Simulation summary

According to r2SCAN, orthorhombic Ir₃Rh₂Nb₃ (#47) has an average QTAIM charge of Nb of 1.32 e, an average QTAIM charge of Rh of -0.63 e and an average QTAIM charge of Ir of -0.90 e.
According to r2SCAN, Fe2NiGaN (P4/mmm) has a largest magnetic moment from the spin density integrated over an atomic sphere of 2.26 Bohr magnetons, an average spin splitting within 1 eV below the valence band maximum of 0.199 eV, an average spin splitting in the lowest 1 eV of unoccupied states of 0.33 eV, a maximum current spin polarization of 24 % and a relative energy of the lowest-lying non-altermagnetic spin structure (lowest altermagnet taken as zero) of 52 meV per magnetic atom.